First-principles data

compound	symmetry	method	E_form [eV per atom]
Ba2AgAu4Bi3	P-4m2	rev-vdW-DF2	-0.45